First-principles data

formula  space group  case  method  remark  result
YRuGa₅  P4/mmm  neutral Ru on the Y site (Ru_Y), 28-atom supercell  DFT-LDA  -  electronic density of states near the Fermi level (within about 0.4 eV) 0.462 states/eV per atom
Ta₈W  I4/mmm  -  BLYP  -  electronic density of states near the Fermi level (within about 0.4 eV) 1.210 states/eV per atom
Pt6Ag2Zn  Fmmm  -  DFT-LDA  -  electronic density of states near the Fermi level (within about 0.4 eV) 0.913 states/eV per atom
Y₂Ir₃NiAl₄  P-4m2  neutral Ni on the Y site (Ni_Y), 30-atom supercell  r²SCAN+rVV10  -  electronic density of states near the Fermi level (within about 0.4 eV) 0.491 states/eV per atom
ZrTiPd₂Cu₂Al₂  P-4m2  neutral Cu on the Ti site (Cu_Ti), 32-atom supercell  DFT (PBEsol)  -  electronic density of states near the Fermi level (within about 0.4 eV) 0.497 states/eV per atom
Ca₂RuIr₃Si₄  P-4m2  -  BEEF-vdW  -  electronic density of states near the Fermi level (within about 0.4 eV) 0.457 states/eV per atom
Mg₁₂Zn₂InGa₃  P-6  -  MVS  -  electronic density of states near the Fermi level (within about 0.4 eV) 0.317 states/eV per atom
TiTaNb2Co8  P-4m2  neutral Nb vacancy, 24-atom cell  r²SCAN+rVV10  doubtful  electronic density of states near the Fermi level (within about 0.4 eV) 1.087 states/eV per atom; spin polarisation near the Fermi level -19.01 %; net μ_spin per cell 22.42 μB; highest spin moment of any atom 1.635 μB
Ni₅Cu₇  P3m1  Pd-on-Cu substitution (Pd_Cu) (site 1 of 7), 4.76% Pd substitution  BEEF-vdW  -  electronic density of states near the Fermi level (within about 0.4 eV) 0.929 states/eV per atom; spin polarisation near the Fermi level -32.59 %; net μ_spin per cell 5.147 μB; highest spin moment of any atom 0.568 μB
TiSiGe  Fdd2  neutral vacancy on the Ti sublattice (V_Ti), 36-atom supercell  DFT (PBEsol)  -  electronic density of states near the Fermi level (within about 0.4 eV) 0.429 states/eV per atom
Zr₆TiBi₂  P-62m  -  DFT (r2SCAN)  -  electronic density of states near the Fermi level (within about 0.4 eV) 0.745 states/eV per atom
TiS  P63/mmc  O substituting for S, 1 in 18  hybrid DFT (HSE06)  -  electronic density of states near the Fermi level (within about 0.4 eV) 0.379 states/eV per atom
Pt₂PdSi₄  R-3m  -  SOGGA  -  electronic density of states near the Fermi level (within about 0.4 eV) 0.320 states/eV per atom
TaNb5As2P4  Cm  neutral As vacancy (site 2 of 2), 36-atom cell  r²SCAN+SOC  -  electronic density of states near the Fermi level (within about 0.4 eV) 0.334 states/eV per atom
TiMoB₄  P6/mmm  neutral vacancy on the Mo sublattice (V_Mo), 24-atom supercell  DFT (r2SCAN)  -  electronic density of states near the Fermi level (within about 0.4 eV) 0.275 states/eV per atom
LaPd₂O₄  I4₁/a  neutral La on the Pd site (La_Pd), 28-atom supercell  TM  -  electronic density of states near the Fermi level (within about 0.4 eV) 0.549 states/eV per atom
Ta₁₀BiSb  C2/m  -  DFT (r2SCAN)  -  electronic density of states near the Fermi level (within about 0.4 eV) 0.644 states/eV per atom
EuAg₄In₈  C2/m  neutral vacancy on the In sublattice (V_In) (site 3 of 4), 26-atom supercell  hybrid DFT (HSE06)  -  electronic density of states near the Fermi level (within about 0.4 eV) 0.301 states/eV per atom; spin polarisation near the Fermi level 0.64 %; net μ_spin per cell 14.23 μB; highest spin moment of any atom 7.018 μB
RuCoCuAl  F-43m  Ni-on-Ru substitution (Ni_Ru), 1 of 8 replaced  DFT (PBEsol)  -  electronic density of states near the Fermi level (within about 0.4 eV) 1.092 states/eV per atom; spin polarisation near the Fermi level -35.69 %; highest spin moment of any atom 1.153 μB
Zr3Ta2AlC2  P3m1  neutral Ta vacancy (site 1 of 2), 32-atom cell  rev-vdW-DF2  -  electronic density of states near the Fermi level (within about 0.4 eV) 0.595 states/eV per atom
Au  Fm-3m  Y substituting for Au, 1 in 27  AM05  -  electronic density of states near the Fermi level (within about 0.4 eV) 0.330 states/eV per atom
Ba₃CaMg₂  P4/mmm  -  HLE17  -  electronic density of states near the Fermi level (within about 0.4 eV) 1.289 states/eV per atom
Mg3Y3IrCuZn  P3  neutral O interstitial, 27-atom cell  DFT (PBEsol)  -  electronic density of states near the Fermi level (within about 0.4 eV) 0.702 states/eV per atom
Mn₂SiGe  P2₁  -  hybrid DFT (HSE06)  -  electronic density of states near the Fermi level (within about 0.4 eV) 0.304 states/eV per atom; spin polarisation near the Fermi level -18.63 %; highest spin moment of any atom 2.792 μB